Compound  Case  Theory  Remark  Core-level Rh 3d5/2 binding energy (from the Fermi level, calibrated to one measured line) [eV]  Core-level Rh 3d5/2 binding-energy shift (relative to the substrate's own line) [eV]
clean Rh(111) surface  surface Rh atom (bonded to H and 9 Rh; level with the adsorbate-free surface's top heavy atom; one of 6 alike) beside reacted GeH4 (split into GeH (on Rh) and 3 × H (on Rh)), coverage = 1.01/nm2  RPBE ΔSCF on r2SCAN+rVV10 geometries  its lab check passed, but had no case like this; other products may be lower  306.83  -0.39